Calculated properties

compound & symmetry & functional & ρ$_{calc}$ [g/cm^3] & decomposition energy ΔE$_{d}$ (compound minus competing phases) [meV per atom] & crystal binding energy relative to isolated atoms [eV/atom] & total density of states (TDOS) at E$_{F}$ [per eV per atom] \\
\hline
In4AsSe3 & I4/mmm & r2SCAN+rVV10 & 6.66 & 80 & 3.22 & 0.33 \\
In$_{5}$MgS$_{8}$ & R$\bar{3}$m, rhombohedral & r²SCAN & 4.38 & 34 & 3.53 & 0.19 \\